[RPA] HfAu (space group P4/nmm), on the r2SCAN structure: atomisation energy per atom = 5.35 eV per atom